Crystal & Case & Functional & Remark & Result \\
\hline
a 5-atom Nb cluster on bare TiN(100) & lowest form found, unreacted with the surface & r2SCAN+rVV10 & this method missed its lab check & binding energy per atom against isolated adatoms (positive if bound) 1.96 eV; energy to detach one atom as an isolated adatom 1.72 eV; energy per atom relative to the bulk metal 1.56 eV; binding energy per atom against free atoms (positive if bound) 5.20 eV; energy to split into adsorbed clusters of 3 and 2 atoms 2.87 eV \\
nickel cluster containing 6 atoms, supported on tantalum(110) & putative global minimum, unreacted with the surface & r2SCAN+rVV10 & this method missed its lab check & binding energy per atom against isolated adatoms (positive if bound) 0.09 eV; energy to detach one atom as an isolated adatom 0.14 eV; energy per atom relative to the bulk metal -0.20 eV; binding energy per atom against free atoms (positive if bound) 5.05 eV; energy to split into adsorbed clusters of 4 and 2 atoms 0.16 eV; energy to split into adsorbed clusters of 3 and 3 atoms 0.14 eV \\
nickel cluster (n = 3) on a bare GaAs(110) substrate & most stable structure found, including reactions with the surface & DFT-PBEsol & the same calculation in r2SCAN+rVV10 missed its lab check; an atom lies within the surface; it reacts with the surface, and a lower structure may well be missing & binding energy per atom against isolated adatoms (positive if bound) 0.19 eV; energy per atom relative to the bulk metal 0.65 eV; binding energy per atom against free atoms (positive if bound) 4.81 eV \\
5-atom Ru cluster on a single sheet of h-BN & putative global minimum, unreacted with the surface & rev-vdW-DF2 & the same calculation in r2SCAN+rVV10 missed its lab check & binding energy per atom against isolated adatoms (positive if bound) 2.78 eV; energy to detach one atom as an isolated adatom 4.64 eV; energy per atom relative to the bulk metal 3.19 eV; binding energy per atom against free atoms (positive if bound) 3.97 eV; energy to split into adsorbed clusters of 3 and 2 atoms 5.67 eV \\
titanium cluster (n = 6) on a monolayer WSe2 support & putative global minimum, unreacted with the surface & r2SCAN+rVV10 & this method missed its lab check; rests on an intact structure that is metastable against reacting with the surface; the program warned about an electronic state & binding energy per atom against isolated adatoms (positive if bound) 1.43 eV; energy to detach one atom as an isolated adatom 1.97 eV; energy per atom relative to the bulk metal 1.90 eV; binding energy per atom against free atoms (positive if bound) 2.97 eV; energy to split into adsorbed clusters of 4 and 2 atoms 2.85 eV; energy to split into adsorbed clusters of 3 and 3 atoms 1.94 eV \\
2-atom Ru cluster on bare Si0.5Ge0.5(100), with buckled dimers (p(2×2)) & most stable structure found, including reactions with the surface & HSE06+D3(BJ)//r2SCAN+rVV10 & the same calculation in r2SCAN+rVV10 missed its lab check; may include a change of the surface itself; an atom lies within the surface; it reacts with the surface, and a lower structure may well be missing; the program warned about an electronic state & binding energy per atom against isolated adatoms (positive if bound) 0.74 eV; binding energy per atom against free atoms (positive if bound) 4.89 eV \\
Mo_2/Si(100)-p(2×2), clean, asymmetric dimers & putative global minimum, unreacted with the surface & HSE06+D3(BJ)//r2SCAN+rVV10 & the same calculation in r2SCAN+rVV10 missed its lab check; may include a change of the surface itself; rests on an intact structure that is metastable against reacting with the surface; the program warned about an electronic state & binding energy per atom against isolated adatoms (positive if bound) 0.70 eV; energy to detach one atom as an isolated adatom 1.39 eV; binding energy per atom against free atoms (positive if bound) 4.45 eV \\
silver cluster containing 2 atoms, supported on copper(111) & putative global minimum, unreacted with the surface & r2SCAN+rVV10 & this method missed its lab check & binding energy per atom against isolated adatoms (positive if bound) 0.06 eV; energy to detach one atom as an isolated adatom 0.11 eV; energy per atom relative to the bulk metal 0.39 eV; binding energy per atom against free atoms (positive if bound) 2.78 eV \\